rMS-RPBEl run on trigonal Pt4VSSe9 in P3m1, neutral vacant platinum site (Va(Pt)) (site 2 of 4), 45-atom cell, μ_i = μ_i(pure element) (remark: doubtful: it includes the strain energy of another functional's geometry) finished: defect formation energy = 3.12 eV
r²SCAN run on monoclinic Pd2AsSe in P21/c finished: volume = 18.2 Å³/atom
PBEsol run on Ti2Co in I4/mmm, (100) surface, 11.8 Å film finished: surface energy = 2.63 J/m2
DD-r2SCANH run on cubic NbLi3O4 in I-43m, tin substitutional on niobium (SnNb), 1 out of 4 finished: computed widest gap near the Fermi level = 5.240 eV, computed gap between filled and empty levels = 0.000 eV, net spin moment of the cell = 1 μB, largest spin moment on one atom = 0.255 μB
r2SCAN+SOC run on rhombohedral Rh6LaSe8 in R-3, neutral selenium on the rhodium site (SeRh), 30-site supercell finished: density of states within about 0.4 eV of the Fermi level = 0.411 states/eV per atom
SOGGA run on triclinic Al3Ga4Sb7 in P1, neutral vacant aluminum site (VAl) (site 1 of 2), 28-atom cell, μ_i = μ_i(pure element) finished: defect formation energy = 1.93 eV
PBEsol run on Ti5Se4 in I4/m, Ce substituting for Ti (12-fold site), 1 in 15 finished: lattice constant a = 9.692 Å, lattice constant c = 3.407 Å, mean distance from the doped site to its 12 nearest neighbours = 2.832 Å, change in volume per atom = 1.494 %
r²SCAN run on monoclinic Ag7Au3 in C2/m, (110) surface, 7.8 Å slab finished: density of states within about 0.2 eV of the Fermi level = 0.286 states/eV per atom
r²SCAN run on tetragonal Pt5Cr in P4/mmm, (110) surface, 7.7 Å slab finished: density of states within about 0.2 eV of the Fermi level = 1.087 states/eV per atom, spin polarisation near the Fermi level = 33.66 %, largest spin moment on one atom = 3.760 μB
PET-OMat-S (machine-learned potential) run on orthorhombic Ir3B2 in Fdd2, neutral vacant boron site (VB), Ir-rich limit, 30-atom supercell finished: defect formation energy = 1.39 eV
r²SCAN run on orthorhombic Pt3Mo in Pmmm, (110) surface, 4.5 Å slab finished: work function = 5.39 eV
PBEsol run on HfPtZn in Cmcm, (100) surface, 6.5 Å film (remark: doubtful) finished: density of states within about 0.2 eV of the Fermi level = 0.645 states/eV per atom
r²SCAN run on trigonal Zn3Cu2Pt in P-3m1 finished: lattice constant a = 4.218 Å, lattice constant c = 10.28 Å
r2SCAN+rVV10 run on orthorhombic CdAg2SiS2Se2 in Fmm2, (110) surface, 14.1 Å slab finished: electron affinity = 5.09 eV
r2SCAN+SOC run on monoclinic IrRuY4 in C2/c, neutral vacant yttrium site (VY) (4-fold site), 24-site supercell finished: density of states within about 0.4 eV of the Fermi level = 0.684 states/eV per atom
r²SCAN run on orthorhombic TiSiO4 in Cmmm finished: computed smallest direct gap = 1.485 eV
PBEsol run on orthorhombic Hf2Sr3O7 in Ccce, sulfur substitutional on oxygen (SO) (site 2 of 3), 1 out of 14 finished: substitution energy = 2.30 eV
r2SCAN+D3(BJ) run on HfZr2S3Se3 in Cm finished: energy of formation = -1.72 eV/atom
HSE06 run on orthorhombic PdSc in Cmcm, (001) surface, 8.9 Å slab (remark: doubtful: it includes the strain energy of another functional's geometry) finished: surface energy = 1.47 J/m2
r²SCAN run on Sc2CrSbO8 in Cmmm, Hf substituting for Sc, 1 in 8 finished: lattice constant a = 6.521 Å, lattice constant b = 6.732 Å, lattice constant c = 6.177 Å, mean distance from the doped site to its 6 nearest neighbours = 2.067 Å, change in volume per atom = 0.550 %
r²SCAN run on tetragonal AuMg2BaSi in I4mm finished: computed band gap = 0.00 eV
r²SCAN run on tetragonal GaCuMg6O8 in P4/mmm, neutral gallium on the magnesium site (GaMg) (site 2 of 3), 32-site supercell finished: density of states within about 0.4 eV of the Fermi level = 0.081 states/eV per atom
HSE06 run on tetragonal OsPbO3 in I41/amd, neutral vacant osmium site (VOs), 40-site supercell finished: density of states within about 0.4 eV of the Fermi level = 0.432 states/eV per atom
r2SCAN+SOC run on tetragonal Al2CuPt2MnTi2 in P-4m2, germanium substitutional on aluminum (GeAl), 1 out of 8 finished: density of states within about 0.4 eV of the Fermi level = 0.436 states/eV per atom
PBEsol run on tetragonal ThCs2Br5I in I4mm, strontium substitutional on cesium (SrCs), 1 out of 8 finished: computed widest gap near the Fermi level = 3.531 eV, computed gap between filled and empty levels = 0.115 eV
PBEsol run on orthorhombic Al2ZnAu2 in Pmmn, (010) surface, 8.7 Å slab finished: density of states within about 0.2 eV of the Fermi level = 0.371 states/eV per atom
LDA run on half-Heusler NiTiGe finished: bulk modulus = 173 GPa
r²SCAN run on orthorhombic FeCu2GeSe4 in Fmm2, aluminum substitutional on germanium (AlGe), 1 out of 4 finished: density of states within about 0.4 eV of the Fermi level = 0.409 states/eV per atom, net spin moment of the cell = 0.071 μB, largest spin moment on one atom = 3.432 μB
HSE06 run on Cs5HF4 in I4/m, (110) surface, 20.1 Å film finished: ionization energy = 3.63 eV
HISS run on rhombohedral MoTiC in R3m, (11-20) surface, 7.5 Å slab finished: computed band gap = 0.00 eV
HSE03 run on PdAsS in P213, Te substituting for S, 1 in 8 finished: density of states within about 0.4 eV of the Fermi level = 0.356 states/eV per atom
HSE06 run on tetragonal SnTa2 in I4/mmm, (101) surface, 9.8 Å slab finished: work function = 3.27 eV